DFT results

TiW3 [Immm] by DFT-r2SCAN -> E_f -0.06 eV atom⁻¹
Ho5GaS4 [I4/m] by DFT-r2SCAN -> E_f -2.00 eV atom⁻¹
CaYO(BO3) [Pnma] by DFT-r2SCAN -> E_f -3.38 eV atom⁻¹
CaGeN [P4/nmm] by DFT-r2SCAN -> E_f -0.78 eV atom⁻¹
AgAlS2 [P3m1] by HSEsol -> E_f -0.85 eV atom⁻¹
TlCa2Cl5 [P21/c] by optB88-vdW -> E_f -2.35 eV atom⁻¹
HgCdTeSe [R3m] by HSE06+D3 -> E_f -0.40 eV atom⁻¹
Sr15Cu8CdO24 [C2] by r2SCAN+U -> E_f -2.29 eV atom⁻¹
SrCoOSe [P63mc] by r2SCAN+rVV10 -> E_f -1.77 eV atom⁻¹
BaMgO2 [P4/mmm] by DFT-r2SCAN -> E_f -2.19 eV atom⁻¹
NiAs-type FeSb by DFT-r2SCAN -> E_f 0.09 eV atom⁻¹; vs experiment: formation enthalpy -10 kJ/mol (298 K)
AgCuF3 [P21/c] by r2SCAN+U+rVV10 -> E_f -1.60 eV atom⁻¹
sphalerite-type CdTe by r2SCANh -> E_f -0.62 eV atom⁻¹; vs experiment: formation enthalpy -102.5 kJ/mol (ZnS type, 298 K)
2H delafossite AgInO2 by r2SCAN+rVV10 -> E_f -1.27 eV atom⁻¹
RbTmBr4 [C2/c] by r2SCAN+rVV10 -> E_f -2.06 eV atom⁻¹
La2Pt4B [P21/m] by DFT-r2SCAN -> E_f -1.06 eV atom⁻¹